Formula; Space group; Method; Result; expt.
LiInP2O7; P2_1; hybrid DFT (HSE06); "calculated minimum direct energy gap 6.22 eV; crystallographic density Dx 3.48 g/cm^3; energy relative to competing phases -29 meV per atom"; density = 3.58 g/cm³ (monoclinic, calculated from lattice parameters)
K2CuTaS4; Fddd; hybrid DFT (HSE06); calculated minimum direct energy gap 3.51 eV; -
CaSiF6; Fm-3m; PBE0; "calculated minimum direct energy gap 10.45 eV; crystallographic density Dx 2.46 g/cm^3; energy relative to competing phases -68 meV per atom"; CaSiF6 (phase not stated): density = 2.66 g/cm³ (291 K)
CaBe3F8; C2; hybrid DFT (HSE06); "calculated minimum direct energy gap 9.63 eV; crystallographic density Dx 2.05 g/cm^3; energy relative to competing phases 58 meV per atom"; -
Na2BaNiO4; I-42m; r2SCAN+U; calculated minimum direct energy gap 1.07 eV; -
δ-CsPbI3; -; hybrid DFT (HSE06); calculated minimum direct energy gap 3.25 eV; -
TlTaO4; I41/a; HSE06+D3; "calculated minimum direct energy gap 3.28 eV; crystallographic density Dx 10.54 g/cm^3; energy relative to competing phases 96 meV per atom"; -
Li3CuFe2O6; C2/m; r2SCAN+U; calculated minimum direct energy gap 1.11 eV; -
elpasolite Rb2KScF6; Fm-3m; hybrid DFT (HSE06); "calculated minimum direct energy gap 8.53 eV; crystallographic density Dx 3.25 g/cm^3; energy relative to competing phases 11 meV per atom"; -
Lu2CuO4; I4/mmm; DFT (r2SCAN); calculated minimum direct energy gap 1.12 eV; -
(C2H6SBr)2(TeBr6); P-1; r2SCAN+D4; calculated minimum direct energy gap 2.24 eV; -
K2NiPdF6; I4/m; r2SCAN+U; calculated minimum direct energy gap 2.37 eV; -
BaSrHf2O6; I-42m; hybrid DFT (HSE06); calculated minimum direct energy gap 5.50 eV; -
Eu3IBrF4; I4mm; r2SCAN+rVV10; calculated minimum direct energy gap 0.50 eV; -
Li2BeO2; Amm2; hybrid DFT (HSE06); calculated minimum direct energy gap 4.50 eV; -
LiTiON; Imma; DFT (r2SCAN); calculated minimum direct energy gap 0.97 eV; -
guyanaite (CrO(OH)); Pmn2_1; DFT (r2SCAN); calculated minimum direct energy gap 2.63 eV; -
Cd2Si2SbAs3; C2; hybrid DFT (HSE06); calculated minimum direct energy gap 1.12 eV; -
RbInH2; C2/m; hybrid DFT (HSE06); calculated minimum direct energy gap 2.22 eV; -
KLu(SO4)2; C2; hybrid DFT (HSE06); calculated minimum direct energy gap 8.11 eV; -
Bi2S3; R-3m; HSE06+D3; "calculated minimum direct energy gap 1.11 eV; crystallographic density Dx 6.90 g/cm^3"; Bi2S3 (Pnma): smallest direct gap = 1.7 eV (electrodeposited film), density = 6.73 g/cm³
CsLiSn2; Fd-3m; DFT (r2SCAN); calculated minimum direct energy gap 0.80 eV; -
Ac3NS3; Pmmn; hybrid DFT (HSE06); calculated minimum direct energy gap 2.33 eV; -
KIF5(HF2); Amm2; hybrid DFT (HSE06); calculated minimum direct energy gap 6.32 eV; -